r2SCAN+rVV10 predicts that perovskite SrTiO3 with 4 Sr replaced by Ca in a supercell of 8 formula units (model: one quasi-random cell, film orientation: (111), biaxial strain: +2%, space group: P1) (remark: not checked against measurements) has a mean bond length of Sr of 2.703 Å, a shortest bond of Sr of 2.478 Å, an effective coordination number of Sr of 10.2, a largest displacement of Sr from its ideal site of 0.16 Å, a mean bond length of Ca of 2.527 Å and a shortest bond of Ca of 2.351 Å.
r2SCAN+rVV10 predicts that a perovskite superlattice with SrTiO3 and SrHfO3 layered parallel to the (110) plane (2/2 periodicity in cation planes, stress-free cell of Pc symmetry) (remark: not checked against measurements) has a mean bond length of Sr of 2.713 Å, a shortest bond of Sr of 2.491 Å, an effective coordination number of Sr of 9.5, a largest displacement of Sr from its ideal site of 0.24 Å, a mean bond length of Ti of 1.948 Å and a shortest bond of Ti of 1.845 Å.